Simulation summary

- Pa₂O₂Se₂S [#166]: r²SCAN+rVV10 average Pa Bader charge 2.54 e, average O Bader charge -1.21 e, average Se Bader charge -0.77 e, average S Bader charge -1.12 e
- Cu₆NiGeS₈ [#216]: hybrid DFT (HSE06) max. abs. magnetic moment per Ni atom (within atomic spheres) 1.44 Bohr magnetons, max. abs. magnetic moment per Cu atom (within atomic spheres) 0.16 Bohr magnetons, max. abs. magnetic moment per S atom (within atomic spheres) 0.10 Bohr magnetons
- C₁₀H₁₄O₅ [#9]: r²SCAN+rVV10 average Bader volume of C 7.2 Å3, average Bader volume of H 6.0 Å3, average Bader volume of O 15.9 Å3
- NbNi5Ga4 [P4/mmm]: DFT (r2SCAN) Nb-4d N(EF) per eV per Nb atom 1.07, Ni-3d N(EF) per eV per Ni atom 0.57, Ga-4s N(EF) per eV per Ga atom 0.046, Ga-4p N(EF) per eV per Ga atom 0.23